First-principles data

Calculations on ScRh4 (I4/m) with r2SCAN yield a 3d orbital population per Sc atom (occupied states) of 1.8, a band center ε_3d − EF of occupied Sc states of -2.53 eV, a 4d orbital population per Rh atom (occupied states) of 8.2 and a band center ε_4d − EF of occupied Rh states of -2.69 eV.
With r2SCAN+rVV10, we obtain for YMnInTe3 (Cmcm) a 5s orbital population per Te atom (occupied states) of 1.8, a Te 5s-band center vs. VBM (occupied states) of -10.94 eV, a 5p orbital population per Te atom (occupied states) of 4.6 and a Te 5p-band center vs. VBM (occupied states) of -2.44 eV.
Calculations on SrFe(TeO3)2 (C2/c, monoclinic) with r2SCAN+U yield a 3d orbital population per Fe atom (occupied states) of 6.2, a Fe 3d-band center vs. VBM (occupied states) of -3.33 eV, a 5s orbital population per Te atom (occupied states) of 1.3, a Te 5s-band center vs. VBM (occupied states) of -9.38 eV, a 5p orbital population per Te atom (occupied states) of 2.0 and a Te 5p-band center vs. VBM (occupied states) of -5.35 eV.
With r2SCAN, we obtain for TiTaFeRu (P4mm) a 3d orbital population per Ti atom (occupied states) of 2.8, a band center ε_3d − EF of occupied Ti states of -2.39 eV, a 5d orbital population per Ta atom (occupied states) of 3.9, a band center ε_5d − EF of occupied Ta states of -3.18 eV, a 3d orbital population per Fe atom (occupied states) of 6.9 and a band center ε_3d − EF of occupied Fe states of -2.17 eV.